| compound | symmetry | theory | remark | top optical phonon [cm⁻¹] |
|---|---|---|---|---|
| HfMgSr2S5 | Cmc21, #36 | DFT (r2SCAN) | without LO-TO splitting | 433 |
| Al4SiO8 | C2/m, #12 | DFT (r2SCAN) | without LO-TO splitting | 951 |
| HgGeS | Pmmn, #59 | r2SCAN+rVV10 | has imaginary modes; without LO-TO splitting | 305 |
| Ru2Nd2O7 | Fd-3m, #227 | DFT (r2SCAN) | without LO-TO splitting | 639 |
| V4CrCoO12 | P1, #1 | r2SCAN+U | without LO-TO splitting | 962 |
| cubic perovskite NiRbF3 | - | r2SCAN+U | without LO-TO splitting | 388 |
| Cr4MnMgSe8 | F-43m, #216 | DFT (r2SCAN) | without LO-TO splitting | 295 |
| BiP5 | P21/m | DFT (r2SCAN) | has imaginary modes; without LO-TO splitting | 471 |
| ZrCu4Te4 | I-42m, #121 | r2SCAN+rVV10 | without LO-TO splitting | 254 |
| AlSbO4 | Cmmm, #65 | DFT (r2SCAN) | without LO-TO splitting | 814 |
| CaAl6(SO4)4(OH)12 | R-3m | r2SCAN+rVV10 | without LO-TO splitting | 3654 |
| LaPdIrO6 | P-31c | DFT (r2SCAN) | without LO-TO splitting | 693 |